crystal	space group	system	method	bulk modulus [GPa]
tetragonal intermetallic CrCo₂	I4/mmm	-	MEAM (force field)	194
TiFeTe	F-43m	-	DFT (r2SCAN)	158
tetragonal BaPd₂P₂ (barium palladium phosphide)	I4/mmm	started as I4/mmm	DFT (PBEsol)	109
rhombohedral ordered Hf₀.₂Ti₀.₈N	R-3m	-	SevenNet-l3i5 (machine-learned potential)	277
tetragonal PtCoNiSi₆ (platinum cobalt nickel silicide)	I4mm	-	PET-OMat-S (machine-learned potential)	147
trigonal GeSi₅C₆	P3m1	-	DFT (PBE)	206
monoclinic TiIrNi₂Si₄ (titanium iridium nickel silicide)	Pm	-	SevenNet-l3i5 (machine-learned potential)	153
rhombohedral AlB₃N₂P₂	R3m	-	GFN1-xTB (tight binding)	173